Ta<sub>3</sub>Co [Pm-3n, no. 223] by r²SCAN+rVV10 -> maximum magnetic moment on an individual atom 0.79 Bohr magnetons, magnetic polarization J 0.07 T, absolute value of the spin polarization at E<sub>F</sub> 7 %, energy change from FM to the most stable non-FM ordering 2 meV per magnetic atom
Cs<sub>2</sub>MoCl<sub>6</sub> [I4/mmm, no. 139] by r²SCAN+rVV10 -> maximum magnetic moment on an individual atom 1.35 Bohr magnetons, magnetic polarization J 0.00 T, energy change from FM to the most stable non-FM ordering -4 meV per magnetic atom
BaTaN<sub>2</sub> [P4/nmm, no. 129] by DFT (r2SCAN) -> maximum magnetic moment on an individual atom 0.09 Bohr magnetons, absolute value of the spin polarization at E<sub>F</sub> 0.0 %
ThCr2Si2-type YbIr<sub>2</sub>Si<sub>2</sub> by DFT (r2SCAN) (remark: the magnetic order is undecided) -> maximum magnetic moment on an individual atom 0.26 Bohr magnetons, magnetic polarization J 0.04 T, absolute value of the spin polarization at E<sub>F</sub> 50 %, energy change from FM to the most stable non-FM ordering 2 meV per magnetic atom
TiO [Pm-3m, no. 221] by r²SCAN+rVV10 -> maximum magnetic moment on an individual atom 0.22 Bohr magnetons, magnetic polarization J 0.21 T, absolute value of the spin polarization at E<sub>F</sub> 15 %, energy change from FM to the most stable non-FM ordering 7 meV per magnetic atom
Gd<sub>2</sub>SnO<sub>2</sub>Br<sub>4</sub> [Imm2, no. 44] by r²SCAN+rVV10 -> maximum magnetic moment on an individual atom 6.84 Bohr magnetons, magnetic polarization J 0.00 T, energy change from FM to the most stable non-FM ordering -4.7 meV per magnetic atom
ScTc<sub>3</sub>C [Pm-3m, no. 221] by r²SCAN+rVV10 -> maximum magnetic moment on an individual atom 0.51 Bohr magnetons, magnetic polarization J 0.39 T, absolute value of the spin polarization at E<sub>F</sub> 13 %, energy change from FM to the most stable non-FM ordering 27 meV per magnetic atom
In<sub>3</sub>Cr<sub>5</sub>O<sub>12</sub> [I2<sub>1</sub>3, no. 199] by r²SCAN+U -> maximum magnetic moment on an individual atom 2.49 Bohr magnetons, magnetic polarization J 0.79 T, energy change from FM to the most stable non-FM ordering 19 meV per magnetic atom
Ti<sub>2</sub>MoFe [Fm-3m, no. 225] by DFT (r2SCAN) -> maximum magnetic moment on an individual atom 2.11 Bohr magnetons, magnetic polarization J 0.25 T, absolute value of the spin polarization at E<sub>F</sub> 48 %
YGa [Cmcm, no. 63] by DFT (r2SCAN) -> maximum magnetic moment on an individual atom 0.10 Bohr magnetons, magnetic polarization J 0.06 T, absolute value of the spin polarization at E<sub>F</sub> 42 %, energy change from FM to the most stable non-FM ordering 11 meV per magnetic atom
CaSmNiO<sub>4</sub> [I4mm, no. 107] by DFT (r2SCAN) (remark: 4f moments left out; the magnetic order is undecided) -> maximum magnetic moment on an individual atom 0.95 Bohr magnetons, magnetic polarization J 0.14 T, absolute value of the spin polarization at E<sub>F</sub> 100 %, energy change from FM to the most stable non-FM ordering -2 meV per magnetic atom
InCrHf<sub>2</sub>Se<sub>6</sub> [R-3, no. 148] by DFT (r2SCAN) (remark: the magnetic order is undecided) -> maximum magnetic moment on an individual atom 2.91 Bohr magnetons, magnetic polarization J 0.12 T, energy change from FM to the most stable non-FM ordering 0.0 meV per magnetic atom
Ni<sub>3</sub>FeO<sub>4</sub> [C2/m, no. 12] by r²SCAN+U -> maximum magnetic moment on an individual atom 3.37 Bohr magnetons, magnetic polarization J 0.00 T, energy change from FM to the most stable non-FM ordering -99 meV per magnetic atom
LuCoC [P4<sub>2</sub>/mmc, no. 131] by r²SCAN+rVV10 -> maximum magnetic moment on an individual atom 1.40 Bohr magnetons, magnetic polarization J 0.05 T, absolute value of the spin polarization at E<sub>F</sub> 41 %, energy change from FM to the most stable non-FM ordering -43.7 meV per magnetic atom
DyCrB<sub>4</sub> [Pbam, no. 55] by DFT (r2SCAN) (remark: 4f moments left out) -> maximum magnetic moment on an individual atom 1.64 Bohr magnetons, magnetic polarization J 0.00 T, absolute value of the spin polarization at E<sub>F</sub> 0.0 %, energy change from FM to the most stable non-FM ordering -220 meV per magnetic atom
K2NiF4 [I4/mmm] by r²SCAN+U -> maximum magnetic moment on an individual atom 1.73 Bohr magnetons, magnetic polarization J 0.00 T, energy change from FM to the most stable non-FM ordering -51 meV per magnetic atom; vs experiment: ordered moment 2 μB (K2NiF4 type, for Ni)
Cr<sub>2</sub>SnS<sub>4</sub> [P2/m, no. 10] by r²SCAN+rVV10 -> maximum magnetic moment on an individual atom 2.86 Bohr magnetons, magnetic polarization J 0.50 T, absolute value of the spin polarization at E<sub>F</sub> 74 %, energy change from FM to the most stable non-FM ordering 9 meV per magnetic atom
La6CuZn [P4/mmm] by DFT (r2SCAN) -> maximum magnetic moment on an individual atom 0.25 Bohr magnetons, magnetic polarization J 0.00 T, absolute value of the spin polarization at E<sub>F</sub> 5 %, energy change from FM to the most stable non-FM ordering -55 meV per magnetic atom
NaEuSnF<sub>6</sub> [P3, no. 143] by r²SCAN+rVV10 -> maximum magnetic moment on an individual atom 6.15 Bohr magnetons, magnetic polarization J 0.59 T, absolute value of the spin polarization at E<sub>F</sub> 99 %, energy change from FM to the most stable non-FM ordering 5 meV per magnetic atom
Hf<sub>2</sub>NiRh<sub>4</sub>Pt [P4/mmm, no. 123] by DFT (r2SCAN) -> maximum magnetic moment on an individual atom 0.56 Bohr magnetons, magnetic polarization J 0.00 T, absolute value of the spin polarization at E<sub>F</sub> 0.0 %, energy change from FM to the most stable non-FM ordering -11 meV per magnetic atom
ScAlTe [P4/nmm, no. 129] by r²SCAN+rVV10 (remark: the magnetic order is undecided) -> maximum magnetic moment on an individual atom 0.27 Bohr magnetons, magnetic polarization J 0.12 T, absolute value of the spin polarization at E<sub>F</sub> 10 %, energy change from FM to the most stable non-FM ordering 4 meV per magnetic atom
CaTi3S6 [P-31m] by DFT (r2SCAN) (remark: the magnetic order is undecided) -> maximum magnetic moment on an individual atom 0.35 Bohr magnetons, magnetic polarization J 0.00 T, absolute value of the spin polarization at E<sub>F</sub> 0.0 %, energy change from FM to the most stable non-FM ordering -2 meV per magnetic atom
Ag<sub>2</sub>FeGaTe<sub>4</sub> [P-4m2, no. 115] by r²SCAN+rVV10 -> maximum magnetic moment on an individual atom 3.42 Bohr magnetons, magnetic polarization J 0.00 T, energy change from FM to the most stable non-FM ordering -314.5 meV per magnetic atom
UTaB<sub>4</sub> [P6/mmm, no. 191] by DFT (r2SCAN) (remark: the magnetic order is undecided) -> maximum magnetic moment on an individual atom 0.95 Bohr magnetons, magnetic polarization J 0.00 T, absolute value of the spin polarization at E<sub>F</sub> 0.0 %, energy change from FM to the most stable non-FM ordering -2 meV per magnetic atom